Crystal, Case, Method, Remark, Result
"clean Si(001)-(2×1) with one top-layer C neighbour that is not bonded to the reaction site, at the nearest like site", "reaction PH3(g) → PH2* + H* (dissociative adsorption) at the two atoms of one dimer (bare Si and bare Si), 2.36 nm² cell", r²SCAN+rVV10, -, interatomic distance of the newly created P-Si bond in the reaction product 2.27 angstrom; interatomic distance of the newly created H-Si bond in the reaction product 1.49 angstrom
Si(001)-(2×1) with SB steps having rebonded edges and H passivation away from the reaction site, "reaction PH2C(CH3)3(g) → PHC(CH3)3* + H* (dissociative adsorption) at two neighbouring rebonded atoms at a step's foot (bare Si and bare Si), 4.73 nm² cell", r²SCAN+rVV10, -, interatomic distance of the newly created P-Si bond in the reaction product 2.26 angstrom; interatomic distance of the newly created H-Si bond in the reaction product 1.49 angstrom
"clean Si(001)-2×1, with one P atom just under the site", "reaction PH3(g) → PH2* + H* (dissociative adsorption) at the two atoms of one dimer (bare Si and bare Si), 2.36 nm² cell", r²SCAN+rVV10, -, interatomic distance of the newly created P-Si bond in the reaction product 2.27 angstrom; interatomic distance of the newly created H-Si bond in the reaction product 1.49 angstrom
bare Si0.5Ge0.5(100) slab whose surface dimers are buckled with p(2×2) periodicity, "reaction PH3 → PH2* + H*, 1.22 nm² cell", r²SCAN+rVV10, one random arrangement of the alloy, interatomic distance across the newly formed P–Si bond in the relaxed product 2.27 angstrom; interatomic distance across the newly formed H–Ge bond in the relaxed product 1.53 angstrom